Computed values

GeHfO$_{4}$(10-10) surface [P6$_{3}$mc], 5.2 Å film / SCAN / ionization potential (IP): 5.92 eV